Simulation summary

formula	symmetry	system	method	result
hexagonal BN	-	lead atom occupying a boron lattice site	r²SCAN+rVV10	closest lead–nitrogen distance, charge state +1 2.02 Å; lead displacement from the lattice site in the +1 charge state 1.21 Å; closest lead–nitrogen distance, charge state 0 2.16 Å; lead displacement from the lattice site in the 0 charge state 1.20 Å; closest lead–nitrogen distance, charge state -1 2.15 Å; lead displacement from the lattice site in the -1 charge state 1.07 Å
Si2ON2	Cmc21	lead atom occupying a silicon lattice site	DFT-r2SCAN	closest lead–nitrogen distance, charge state -4 2.32 Å; lead displacement from the lattice site in the -4 charge state 1.64 Å